a free-standing (210) film of 12 cation layers cut from antipolar orthorhombic (Pbca) HfO2, indexed on a 10.0 × 5.2 × 5.0 Å cell, bare
functional: one-shot HSE06 on r²SCAN+rVV10 orbitals and geometries
remark: not checked against measurements; the k-mesh can miss a band edge
electron affinity (from the bulk band edge, mean of both faces): 0.98 eV

slab model of the monoclinic ZrO2 (100) surface (P21/c, free-standing, 6 cation layers), 2×1 cell, bare
functional: HSE06 on r²SCAN+rVV10 geometries
remark: not checked against measurements; the k-mesh can miss a band edge
electron affinity (from the bulk band edge, mean of both faces): 3.30 eV

slab model of the monoclinic Hf0.5Zr0.5O2 (101) surface (P21/c, free-standing, 5 cation layers), Hf and Zr in alternate planes, bare
functional: HSE06 on r²SCAN+rVV10 geometries
remark: not checked against measurements; the k-mesh can miss a band edge
electron affinity (from the bulk band edge, face with the higher vacuum level): 2.67 eV
electron affinity (from the bulk band edge, face with the lower vacuum level): 1.92 eV

freestanding (010) film of orthorhombic TiO2 (brookite, space group Pbca) with a thickness of 6 cation layers, indexed on a 9.2 × 5.4 × 5.1 Å cell, bare
functional: one-shot HSE06 on r²SCAN+rVV10 orbitals and geometries
remark: not checked against measurements; one-shot gaps come out too wide in this compound; the k-mesh can miss a band edge
electron affinity (mean of both faces): 3.66 eV
computed band gap (counting any surface states): 4.62 eV